{"compound": "4H-SiC (P63mc) with Ti on 6.25% of the C sites (3.0×10²¹ cm⁻³)", "system": "periodic array of neutral dopants, site beside 4 Si (quasi-cubic), at the undoped r2SCAN lattice, site symmetry m, no spin-orbit coupling", "method": "LAK on r2SCAN geometries", "remark": "not checked against measurements; the structure may be peculiar to so small a cell", "theoretical mean position of the lowest impurity band within the gap above E_VBM [eV]": 0.92, "theoretical lowest in-gap impurity band, lower edge relative to the valence band maximum [eV]": 0.54, "theoretical lowest gap impurity band, upper edge above the VBM [eV]": 1.22, "occupation of the lowest impurity band in the band gap [%]": 100, "Ti contribution to the lowest impurity band within the band gap [%]": 36, "share of the lowest impurity band in the gap residing on Ti's neighboring atoms [%]": 33}